DFT results

Q: What does DD-PBE0 on HSE06 geometries give for aluminum on the zirconium site neighboring fluorine on the oxygen site in HfZrO4 (Pc, #7) (polar orthorhombic phase, Hf and Zr in alternate (001) planes, charge -1, spin 1/2, on the O site with 1 Hf and 2 Zr at a mean 2.11 Å, about C1 symmetry, nucleus: Hf with 7 O at 2.05 to 2.25 Å, 3.44 Å from the atom with the most spin)?
A: The net spin on the atom (in its Voronoi cell) is 0.017 electrons.

Task: estimate the hybrid DFT (HSE06) result for sulfur on the oxygen site neighboring tin on the hafnium site in baddeleyite-type HfO2 (charge -1, spin 1/2, on the O site with 3 Hf at a mean 2.08 Å, about C1 symmetry, nucleus: Hf with 7 O at 2.06 to 2.20 Å, 3.88 Å from the atom with the most spin) (remark: this charge is never the stable one).
Answer: net spin on the atom (in its Voronoi cell) 0.009 electrons, net p spin on the atom (in its PAW sphere) 0.001 electrons and net d spin on the atom (in its PAW sphere) 0.008 electrons

Task: estimate the DD-PBE0 on HSE06 geometries result for Zn on Si's site next to interstitial Cr in diamond cubic Si (Fd-3m) (charge -1, spin 5/2, about C3v symmetry, nucleus: Si with 3 Si at 2.34 to 2.38 Å, 1 Zn at 2.45 Å and 1 Cr at 2.68 Å, 2.68 Å from the atom with the most spin, mean of 3 alike).
Answer: net spin on the atom (in its Voronoi cell) 0.063 electrons

Q: What does PBEsol on HSE06 geometries give for boron on the carbon site neighboring chlorine on the carbon site in 4H-SiC (P63mc, #186) (4H polytype, charge +1, spin 1/2, on the hexagonal site of C and the quasi-cubic site of C, about Cs symmetry, nucleus: Si with 3 C at 1.83 to 1.84 Å, 1 Cl at 2.49 Å and 3 Si at 2.61 to 2.62 Å, with the most spin)?
A: The net spin on the atom (in its Voronoi cell) is 0.281 electrons.